DFT results

At the mBEEF level, a neutral antimony interstitial in ScYSb2 (P-3m1) (36-atom cell) shows a DOS near EF (about ±0.4 eV) of 0.242 states/eV per atom. At the PBEsol level, phosphorus at the carbon position in a sheet of Sc4C2F3 (1 in 8) shows a DOS near EF (about ±0.4 eV) of 0.305 states/eV per atom. At the r²SCAN level, a neutral missing barium atom (site 1 of 3) in Nb4Ba5LiO15 (R-3m) (25-atom cell) shows a DOS near EF (about ±0.4 eV) of 0.426 states/eV per atom. At the r²SCAN level, Ni2PdPt2Fe5 (P4mm) shows a DOS near EF (about ±0.4 eV) of 0.694 states/eV per atom, a spin polarisation of the electronic states near the Fermi level of -59.64 % and a maximum spin magnetic moment on a single atom of 3.184 Bohr magnetons. According to r²SCAN, Ga5N2Sb3 (Cm) has a DOS near EF (about ±0.4 eV) of 0.129 states/eV per atom. At the PBEsol level, neutral magnesium on the silicon site in Pt3Mg2Si (R-3m) (24-atom cell) shows a DOS near EF (about ±0.4 eV) of 0.236 states/eV per atom. At the r²SCAN level, a neutral missing tin atom in SnZnCu2SeTe3 (Cm) (32-atom cell) shows a DOS near EF (about ±0.4 eV) of 0.447 states/eV per atom. At the HSE06 level, Zn substituting for Cu (site 1 of 2) in Cu3BiSe4 (Pmn21) (1 in 12) shows a DOS near EF (about ±0.4 eV) of 0.338 states/eV per atom. At the HSE06 level, tin at the magnesium position in YLa2Mg (C2/m) (1 in 8) shows a DOS near EF (about ±0.4 eV) of 0.990 states/eV per atom. According to LDA, tin at the antimony position in Ga3InN2Sb2 (C2) (25% Sn) has a DOS near EF (about ±0.4 eV) of 0.239 states/eV per atom. At the PBEsol level, arsenic at the silicon position in Co2NpSi2 (I4/mmm) (1 in 10) (remark: not the ground state) shows a DOS near EF (about ±0.4 eV) of 1.678 states/eV per atom, a spin polarisation of the electronic states near the Fermi level of 60.98 %, a net spin magnetisation per cell of 19.08 Bohr magnetons and a maximum spin magnetic moment on a single atom of 3.159 Bohr magnetons. At the LDA level, Ca8Sr4Ba (C2/m) shows a DOS near EF (about ±0.4 eV) of 1.359 states/eV per atom. At the r2SCAN+rVV10 level, Cr3V2 (I4/mmm) shows a DOS near EF (about ±0.4 eV) of 0.733 states/eV per atom. At the PBEsol level, arsenic at the nitrogen position in MoTaN (P4/nmm) (6.25% As) shows a DOS near EF (about ±0.4 eV) of 0.288 states/eV per atom. According to HSE06, a neutral missing aluminum atom (next to 3 N and 1 P) in Al2In2N3P (Pm) (32-atom cell) has a DOS near EF (about ±0.4 eV) of 0.193 states/eV per atom. According to BEEF-vdW, neutral aluminum on the platinum site (10-fold site) in Al6Pt4Ca (P-6m2) (66-atom cell) has a DOS near EF (about ±0.4 eV) of 0.346 states/eV per atom. At the r2SCAN+rVV10 level, Cu2AgPt (R-3m) shows a DOS near EF (about ±0.4 eV) of 0.346 states/eV per atom. At the r²SCAN level, titanium at the zirconium position in ZrSc2S3 (P6_3/mmc) (1 in 6) shows a DOS near EF (about ±0.4 eV) of 0.465 states/eV per atom. At the GFN1-xTB (tight binding) level, WNb2TaS8 (R3m) (remark: doubtful: it relaxed to a cell whose proportions differ from the given one's by over 8%) shows a DOS near EF (about ±0.4 eV) of 0.683 states/eV per atom. At the PBEsol level, a neutral missing silver atom (site 2 of 7) in AlAg14Mg (Amm2) (32-atom cell) (remark: doubtful) shows a DOS near EF (about ±0.4 eV) of 0.315 states/eV per atom. According to r2SCAN-L, lutetium at the niobium position in A15 IrNb3 (4.17% Lu) has a DOS near EF (about ±0.4 eV) of 0.720 states/eV per atom. At the r²SCAN level, PdPt3Sr2Si4 (P-4m2) shows a DOS near EF (about ±0.4 eV) of 0.436 states/eV per atom. At the PBEsol level, a neutral missing hafnium atom in half-Heusler RuHfSb (24-atom cell) shows a DOS near EF (about ±0.4 eV) of 0.831 states/eV per atom. According to PBEsol, zirconium at the vanadium position in AlCuV (P4/nmm) (1 in 8) has a DOS near EF (about ±0.4 eV) of 0.603 states/eV per atom.